Crystal & Space group & Case & Functional & Remark & Conduction band minimum below the vacuum level [eV] & expt. \\
\hline
orthorhombic GaAl$_4$Sb$_5$(100) & Imm2, no. 44 & film thickness 8.7 Å & PBEsol & - & 4.2 & - \\
Sb2SeTe2 & R3m & sheet, 3 layers & PBE+D3(BJ) & doubtful & 4.1 & - \\
AlTaO4 & Pbcn & (010) surface, 17.1 Å film & PBE0@PBE & - & 2.8 & - \\
Al3N2As & Imm2 & (100) surface, 8.2 Å film & PBE+D3(BJ) & - & 3.7 & - \\
orthorhombic tin monoxide (SnO) & Pmn2$_1$, no. 31 & free-standing 2D crystal, 1L & PBE+D3(BJ) & - & 2.8 & SnO (P4/nmm): electron affinity = 3.8 eV (printed film about 4 nm thick, UPS) \\
hexagonal diamond Si & P63/mmc & (10-10) surface, 6.7 Å film, hydrogen-capped & LDA & - & 3.6 & - \\
ZrTiO4 & I-4m2 & (100) surface, 7.7 Å film & PBEsol & - & 3.9 & - \\
rhombohedral IGZO (InGaZnO$_4$) & R3m, no. 160 & (11$\bar{2}$0) surface plane, film thickness 8.3 Å & AM05 & - & 4.4 & - \\
trigonal Al$_4$PAs$_2$Sb(11$\bar{2}$0) & P3m1, no. 156 & film thickness 8.2 Å & PBE0@PBE & - & 3.2 & - \\
rhombohedral aluminum oxide (Al$_2$O$_3$) & R3m, no. 160 & (11$\bar{2}$0) surface plane, film thickness 4.5 Å & PBEsol & - & 3.5 & Al2O3 (phase not stated): electron affinity = 1.35 eV \\
orthorhombic Li$_2$HOI(001) & Pnma, no. 62 & film thickness 13.0 Å & HSE06@PBE & - & 1.7 & - \\
K4NaCl5 & C2/m & (100) surface, 12.8 Å film & PBE & - & 1.1 & - \\